Calculated properties

Li3Nb3Fe2OsSn3 [Imm2, #44] by LAK (remark: doubtful) → hole effective mass mh* harmonically averaged over directions 0.766 m_0
fluorite-type FeSi2 by PBEsol+DMFT → largest persistent d-electron local moment in the paramagnet 0.298 Bohr magnetons, largest unscreened (instantaneous) d-shell local moment 1.601 Bohr magnetons, mass enhancement factor 1.339
Na5CuSbAs [R3m, #160] by PET-MAD-S 1.6 (machine-learned potential) → bulk modulus 25 GPa
Nb3Ru [Fm-3m] by HISS → average DOS within approximately ±0.2 eV of the Fermi level 0.487 states/eV per atom, mean Fermi speed 5.983 10⁵ m/s
Ti2W4CN5 [P3m1, #156] by PET-OMat-S (machine-learned potential) → C44 122.9 GPa, Poisson's ratio (Hill) 0.275, longitudinal sound speed in the polycrystalline material 6.625 km/s, transverse sound velocity vt of the polycrystalline aggregate 3.690 km/s, Debye temperature (elastic) 563.0 K
TiZn2Si [P4/mmm] by SOGGA → volume 14 Å3/atom
Al4P3As [Amm2, #38], under biaxial strain of -4.5% in the (010) plane by PET-OMat-S (machine-learned potential) → volume 20 Å3/atom
CuAl4 [R-3m, #166] by HSE06 hybrid DFT → formation energy from the elements -0.1 eV atom⁻¹
SnGeSi6 [Pmm2, #25], at a pressure of 4 GPa by MVS → calculated direct band gap 0.571 eV
GaSc4N5 [I4/m, #87] by HSE06 hybrid DFT → density 4.811 g/cm³, average distance from each atom to its closest neighbor 2.205 angstrom, lattice parameter a 7.026 angstrom, unit cell dimension c 4.469 angstrom, average nearest-neighbor distance at the 6-coordinate Sc site 2.229 angstrom
Cs2Ag2ZnHgSe4 [C222, #21] by DFT (PBEsol) (remark: doubtful: it relaxed to a cell whose proportions differ from the given one's by over 8%) → volume 27 Å3/atom
Co3Cd2B2 [Cmmm, #65] by PET-OMat-S (machine-learned potential) → Hill-averaged shear modulus GH 54.96 GPa, Young's modulus E in the Hill approximation 144.3 GPa, Poisson's ratio (Hill) 0.312, longitudinal sound speed in the polycrystalline material 4.880 km/s, transverse sound velocity vt of the polycrystalline aggregate 2.550 km/s, Debye temperature (elastic) 372.2 K
MoTlOCl4 [C2, #5], under biaxial strain of -1.5% in the (100) plane by r2SCAN+rVV10 → total magnetic moment per atom 0.1 μ_B/atom
K2CdSiS4 [I-42m, #121] by PET-OMAD-S (machine-learned potential) → Hill-averaged shear modulus GH 13.16 GPa, Young's modulus E in the Hill approximation 34.02 GPa, C11 48.60 GPa, C12 12.03 GPa, C13 10.03 GPa, C33 94.21 GPa
Be2SSe [I-42d, #122] by PET-OMAD-S+D3(BJ) (machine-learned potential) → lowest zone-center optical phonon frequency (negative if imaginary) 153.5 cm^-1, direction-averaged lattice contribution to the thermal conductivity at room temperature 68.06 W/mK, phonon thermal conductivity κph in the plane normal to c at room temperature 67.47 W/mK, c-axis component of the lattice thermal conductivity tensor at room temperature 69.23 W/mK, direction-averaged lattice contribution to the thermal conductivity at room temperature with every element isotopically pure 89.61 W/mK
Cd3PbSeTe3 [R3m, #160] by PET-OMAD-S (machine-learned potential) → volume 35 Å3/atom